compound & symmetry & case & method & remark & result \\
\hline
dihafnium sulfide(11$\bar{2}$0) surface & P6$_{3}$/mmc, no. 194 & 8.4 Å thick layer & r2SCAN meta-GGA & - & work function φ 3.41 eV \\
HfTi$_{3}$CrC$_{5}$ & R3m, no. 160 & neutral Hf on the Cr site, 40-atom simulation cell & r2SCAN meta-GGA & doubtful: a missing or small moment may come from starting with too little spin, or none & DOS near E$_{F}$ (about ±0.4 eV) 0.266 states/eV per atom \\
In$_{2}$GeSTe$_{2}$(11$\bar{2}$0) surface & P3m1, no. 156 & 8.3 Å thick layer & HSE06 hybrid DFT & doubtful: it includes the strain energy of another functional's geometry & surface energy 0.03 J/m² \\
Y$_{3}$Sc$_{2}$In$_{2}$N$_{7}$ & Imm2, no. 44 & neutral missing N atom (site 2 of 7), 28-atom supercell, referenced to the pure elements & MACE-MPA-0+D3(BJ) (machine-learned potential) & - & E$_{f}$ 2.41 eV \\
Al$_{2}$Se$_{5}$ & C2/m, no. 12 & two-dimensional crystal, 1L & r2SCAN meta-GGA & - & VBM depth below vacuum 5.66 eV \\
Cs$_{2}$NH$_{5}$ & Cm, no. 8 & - & PET-MAD-S 1.6+D3(BJ) (machine-learned potential) & - & volume 19.6 A^3/atom \\
ScGaO3 & R-3 & - & GGA-PBEsol & - & ρ$_{calc}$ 5.016 g cm⁻³; mean nearest-neighbour distance 2.001 Å; cell parameter a 5.234 Å; unit-cell parameter c 13.62 Å; avg. distance from Ga to its 6 NNs 1.996 Å \\
GaAl$_{3}$P$_{2}$Sb$_{2}$ & Cm, no. 8 & - & r2SCAN meta-GGA & - & CBM effective mass 0.23 mₑ \\
Mg$_{2}$Zn$_{2}$SeTe$_{3}$ & Pm, no. 6 & Cl substituting for Se, site fraction 1/4 & GGA-PBEsol & - & energy of substitution 0.44 eV \\
InGa$_{2}$Sb$_{3}$(010) surface & Cmc2$_{1}$, no. 36 & 11.4 Å thick layer & r2SCAN meta-GGA & - & VBM depth below vacuum 4.65 eV \\
Mo$_{3}$Cr & P4/mmm, no. 123 & W substituting for Mo (14-fold site), site fraction 1/24 & HSE06 hybrid DFT & - & DOS near E$_{F}$ (about ±0.4 eV) 0.433 states/eV per atom \\
Mg$_{2}$InBi & P4/mmm, no. 123 & Sb substituting for Bi, site fraction 1/8 & MS0 & - & DOS near E$_{F}$ (about ±0.4 eV) 0.382 states/eV per atom \\
VRhAs(100) surface & Pnma, no. 62 & 12.1 Å thick layer & GGA-PBEsol & doubtful & work function φ 4.11 eV \\
ZnHfN2 & I-42d & S substituting for N, 1 in 16 & r2SCAN meta-GGA & doubtful & energy of substitution 1.35 eV \\
YAgSe$_{2}$(100) surface & P$\bar{4}$2$_{1}$m, no. 113 & 9.9 Å thick layer & GGA-PBEsol & - & VBM depth below vacuum 5.80 eV \\
CaNiO$_{3}$(11$\bar{2}$0) surface & R$\bar{3}$c, no. 167 & 5.3 Å thick layer & GGA-PBEsol & - & surface energy 0.83 J/m² \\